Relaxed structures from a DFT study of the aqueous equilibrium [Ni(OH)(H2O)5]²⁺ ⇌ [Ni(OH)2(H2O)4]⁺ + H⁺

They can include metastable forms and fragments. Learned potentials proposed many of the starting structures.

A dissolved species with 12 outer waters (35 H, 1 Ni and 18 O atoms, charge +2, doublet), relaxed in B3LYP-D4 in a continuum of water:
54
pbc="F F F"
Ni -0.287 -0.587 0.091
O 0.464 0.957 -0.537
O 0.81 -0.469 1.852
O -0.986 -2.214 0.825
O 1.191 -1.685 -0.681
O -1.833 0.416 0.793
O -1.31 -0.927 -1.696
H -0.059 1.323 -1.287
H -1.583 1.183 1.383
H 1.621 0.105 1.803
H -2.053 -0.283 -1.776
H 1.956 -1.093 -0.9
H -1.611 -2.684 0.2
H 0.306 -0.189 2.66
H -0.731 -0.756 -2.489
H 1.53 -2.285 0.04
H -2.341 0.811 0.037
H -1.473 -2.067 1.698
O 2.964 0.333 -1.139
H 2.071 0.742 -0.984
H 3.433 0.482 -0.298
O -2.129 -1.893 3.163
H -1.699 -1.091 3.543
H -3.071 -1.673 3.097
O -1.202 2.435 2.435
H -0.375 2.809 2.033
H -1.833 3.166 2.519
O 3.032 1.073 1.68
H 2.54 1.92 1.575
H 3.542 1.163 2.499
O -0.765 2.092 -2.778
H -0.437 1.366 -3.361
H -0.401 2.918 -3.129
O 2.819 -0.48 -3.762
H 3.272 0.13 -4.364
H 3.042 -0.164 -2.858
O -2.53 -3.312 -1.044
H -2.174 -2.593 -1.609
H -2.162 -4.133 -1.407
O -2.972 1.214 -1.501
H -3.874 1.434 -1.779
H -2.348 1.75 -2.045
O 1.098 2.946 1.124
H 1.232 3.762 0.618
H 0.823 2.252 0.461
O -0.676 0.287 3.976
H -0.918 1.177 3.621
H -0.278 0.428 4.848
O 0.121 -0.256 -3.867
H 1.112 -0.347 -3.865
H -0.183 -0.629 -4.708
O 2.089 -2.941 1.529
H 1.631 -2.193 1.968
H 1.592 -3.731 1.792

A dissolved species with 12 outer waters (35 H, 1 Ni and 18 O atoms, charge +2, doublet), relaxed in B3LYP-D4 in a continuum of water:
54
pbc="F F F"
Ni -0.026 -0.245 -0.21
O 0.924 0.903 -1.246
O 0.9 0.43 1.477
O -0.984 -1.489 0.904
O 1.361 -1.683 -0.575
O -1.379 1.25 0.034
O -1.148 -0.972 -1.736
H 0.696 0.774 -2.194
H -1.719 1.498 -0.852
H 1.648 -0.151 1.786
H -1.611 -0.221 -2.184
H 2.291 -1.331 -0.524
H -1.933 -1.611 0.587
H 1.283 1.35 1.404
H -0.577 -1.397 -2.423
H 1.327 -2.391 0.129
H -2.168 1.035 0.609
H -1.067 -1.149 1.834
O -1.981 1.403 -2.724
H -2.774 1.577 -3.253
H -1.227 1.374 -3.351
O 0.397 0.697 -4.013
H 0.605 -0.261 -4.023
H 1.07 1.123 -4.564
O 0.793 -1.995 -3.319
H 1.239 -2.117 -2.454
H 0.748 -2.871 -3.73
O -1.149 -0.174 3.257
H -0.341 0.272 2.926
H -0.919 -0.553 4.119
O 2.098 2.817 1.391
H 2.662 2.641 0.601
H 1.525 3.556 1.135
O -3.343 0.659 1.738
H -2.749 0.433 2.483
H -3.932 1.392 2.042
O 3.916 -0.827 -0.232
H 4.647 -1.256 -0.701
H 3.927 0.129 -0.492
O 2.928 -1.156 2.268
H 3.498 -1.053 1.467
H 3.468 -0.898 3.03
O 1.554 -3.412 1.472
H 0.706 -3.496 1.934
H 2.052 -2.726 1.972
O -3.558 -1.672 0.349
H -3.763 -1.507 -0.584
H -3.716 -0.812 0.807
O -4.97 2.71 2.55
H -5.916 2.499 2.508
H -4.871 3.494 1.987
O 3.375 1.753 -0.798
H 2.462 1.429 -1.051
H 3.719 2.229 -1.569

A dissolved species with 12 outer waters (35 H, 1 Ni and 18 O atoms, charge +2, doublet), relaxed in B3LYP-D4 in a continuum of water:
54
pbc="F F F"
Ni 0.409 -0.376 0.014
O 1.218 1.079 -0.744
O 1.751 -0.388 1.535
O -0.417 -1.908 0.794
O 1.661 -1.683 -0.987
O -0.852 0.87 1.114
O -0.924 -0.475 -1.439
H 1.344 0.922 -1.711
H -0.722 1.798 0.806
H 2.537 0.167 1.296
H -1.355 0.396 -1.66
H 2.501 -1.247 -1.312
H -1.413 -1.951 0.633
H 1.365 -0.011 2.367
H -0.54 -0.849 -2.273
H 1.963 -2.346 -0.313
H -1.821 0.695 0.934
H -0.293 -2.006 1.789
O -5.356 1.82 1.871
H -5.045 2.591 2.371
H -6.098 2.156 1.343
O 3.881 -0.513 -1.951
H 4.075 0.101 -1.215
H 3.368 0.026 -2.591
O -3.017 -2.077 0.506
H -3.284 -1.129 0.401
H -3.273 -2.512 -0.322
O 3.634 1.131 0.351
H 2.783 1.339 -0.12
H 3.978 1.971 0.69
O 1.844 0.705 -3.424
H 1.315 -0.075 -3.701
H 1.72 1.379 -4.109
O -3.407 0.592 0.396
H -4.109 1.072 0.899
H -3.265 1.076 -0.445
O -0.386 3.146 -0.331
H 0.355 2.531 -0.578
H 0.003 4.014 -0.15
O 0.412 -1.644 -3.458
H 0.083 -2.342 -4.044
H 0.939 -2.081 -2.758
O -2.25 1.821 -1.81
H -1.666 2.506 -1.409
H -2.497 2.144 -2.69
O 0.242 0.481 3.593
H 0.379 1.204 4.223
H -0.349 0.819 2.884
O 2.477 -3.124 1.169
H 3.429 -3.305 1.2
H 2.367 -2.261 1.617
O -0.223 -2.222 3.405
H -0.042 -1.303 3.704
H 0.571 -2.728 3.639
